Simulation summary

Compound; Space group; Method; Remark; Result; experiment
Y8Ge5Sb; I-4; r2SCAN+rVV10; the magnetic order is undecided; magnetization M 0.05 μB/atom; -
alpha-Bi₂O₃; -; HSE06 hybrid DFT; -; calculated direct band gap 3.59 eV; Bi2O3 (β, tetragonal, P-421c): band gap = 2.58 eV
monoclinic ordered InSb₀.₂₅As₀.₂₅P₀.₅ (1 1 0); #7; r2SCAN+rVV10; -; surface energy σ 0.64 J/m2; -
orthorhombic LaRu (0 1 0); #63; r2SCAN meta-GGA; -; electron work function 2.67 eV; -
trigonal LuBiAsCl₃; #147; r2SCAN+rVV10; -; atomic volume 30.5 A^3/atom; -
monoclinic Ti₂GeSeS₄ (1 0 1); #11; r2SCAN meta-GGA; -; surface energy σ 0.08 J/m2; -
rhombohedral ordered Mg₀.₈Hg₀.₂S; #160; HSE06 hybrid DFT; -; "calculated direct band gap 2.28 eV; calculated Eg^SOC 2.27 eV; calculated density 3.26 g/cm^3; E_compound − E_competing phases 23 meV atom⁻¹"; -
orthorhombic SrCu₂O₄ (0 1 1); #69; the study of adsorption in HSE06+D4 (starting from r2SCAN's structures); -; HSE06-D4 adsorption energy of OH 2.04 eV; -
CaV3O4; Cmmm; r2SCAN+U; -; atomic volume 10.8 A^3/atom; -
tetragonal BaCu₂O₂; #141; the study of doping limits (r2SCAN+rVV10, against HSE06's band edges); -; EC − EF at the n-type doping limit 0.94 eV; -
NaPt4Si3; P4/mmm; r2SCAN meta-GGA; -; formation energy per atom -0.72 eV per atom; -
Mg2Pt2SnO6(OH)4; R-3; r2SCAN meta-GGA; -; "calculated density 4.45 g/cm^3; E_compound − E_competing phases 99 meV atom⁻¹; atomization energy per atom 4.35 eV per atom"; -
CsMo20Sb8P16; P-6m2; DFT (PBEsol); -; atomic volume 18.8 A^3/atom; -
Cs2H; P42/mnm; r2SCAN meta-GGA; -; "shear modulus of elasticity 3 GPa; E 7 GPa"; -
trigonal PbHf₂O₆; #150; r2SCAN meta-GGA; -; magnetization M 0.00 μB/atom; -
orthorhombic K₂LuHfO₃N; #31; r2SCAN+rVV10; -; magnetization M 0.00 μB/atom; -